Calculated properties

Formula	Space group	System	Functional	Remark	Result
Cu2Ga2S3Se	No. 5	-	DFT-PBEsol	-	unit cell dimension a 11.95 Å; cell parameter along the b axis 5.370 Å; unit-cell parameter c 5.385 Å; conventional unit-cell parameter β 116.6 °
(11-20)-oriented SrAu2 surface	No. 191	thickness t = 7.2 Å	DFT-PBE	-	γ_surf 0.70 J m-2
WReMoS6	-	nanosheet	DFT-PBE	-	density of states N(E) averaged over approximately EF ± 0.4 eV 0.477 states/eV per atom
HgMgTe2	R3m	(11-20) surface, 9.2 Å film	SevenNet-0+D3(BJ) (machine-learned potential)	-	γ_surf 0.36 J m-2
In2Ga6Te2SbSe5	No. 156	middle dopant–dopant configuration	r2SCAN+D4	doubtful: it includes the strain energy of another functional's geometry	E_int of the pair (< 0 for attraction) 0.504 eV
Zr3NbN4	No. 65	-	DFT-r2SCAN	-	density of states N(E) averaged over approximately EF ± 0.4 eV 0.352 states/eV per atom
La2AgCuSe4	No. 28	-	r2SCAN+D4	-	orientationally averaged effective hole mass (harmonic average) 0.843 m₀
ZrPtP2F2	No. 6	-	PBE+D3(BJ)	-	formation energy -1.55 eV atom⁻¹
(001)-oriented CoPdSi2 surface	No. 4	thickness t = 13.8 Å	DFT-PBEsol	-	mean nearest-neighbour (NN) spacing 2.333 Å; slab thickness d between the centres of the outermost atoms 12.79 Å; shortest interatomic distance d_min 2.251 Å
(110)-oriented B2 MgY surface	-	thickness t = 16.1 Å	DFT (LDA)	-	γ_surf 1.10 J m-2
TiSnS4	No. 12	-	optB86b-vdW	-	computed band gap 0.00 eV
Mo3Al	Immm	(010) surface, 6.6 Å film	DFT-PBE	-	E_vac − EF 4.76 eV